Calculated properties

Q: What does r2SCAN give for Re at the Σ3 (112)[1-10] symmetric tilt grain boundary in fcc Cu (most stable site, one solute atom per 0.63 nm²)?
A: The shortest Re-Cu distance from the solute is 2.55 Å, the Bader charge of the Re solute is 0.01 e, the Hirshfeld magnetic moment of the Re solute is 0.00 μB and the Voronoi volume of the Re solute is 12.3 Å³.